PBEsol gives LaYC4 (space group #129) (2 + 2 superlattice) a calculated band gap of 0.00 eV.
PBEsol predicts that Ni3Pd3Sn2 (space group Pmm2) (1 + 1 superlattice) has a calculated band gap of 0.00 eV.
HSE06 gives PbSn2S2Te (space group Cmc21) a calculated band gap of 1.68 eV.
r2SCAN predicts that ScRuGa (space group #74) has a calculated band gap of 0.00 eV.
PBEsol gives SmScP2 (space group #166) a calculated band gap of 0.00 eV.
PBEsol+U gives hübnerite (manganese(II) tungstate) (remark: not the ground state) a calculated band gap of 2.23 eV.
r2SCAN predicts that BaAg2SbAs (space group #107) (1 + 1 superlattice) has a calculated band gap of 0.00 eV.
r2SCAN+rVV10 predicts that ZrMnCoSn (space group #216) (remark: doubtful: the cells may be in different spin or electronic states, so their differences needn't come from the stated change) has a calculated band gap of 0.17 eV.
r2SCAN gives NaPoS2 (space group I41/amd) a calculated band gap of 0.00 eV.
PBE0-1/3 gives ordered Sn0.5Ge0.5O2 (space group #65) a calculated band gap of 4.54 eV.
HSE06 predicts that ordered MnRhCoAl0.5Ga0.5 (space group #115) (1 + 1 superlattice) has a calculated band gap of 0.00 eV.
WC gives BaGaBi (space group P3m1) a calculated band gap of 0.27 eV.
rev-vdW-DF2 predicts that ZrPtSSe3 (space group #8) has a calculated band gap of 0.33 eV.
HSE06 predicts that V5Cu (space group P4/mmm) has a calculated band gap of 0.00 eV.
vdW-DF-C09 gives TaVIr2 (space group #123) (4 + 4 superlattice) a calculated band gap of 0.00 eV.
HSE06 predicts that SrYO2I (space group #107) has a calculated band gap of 4.22 eV.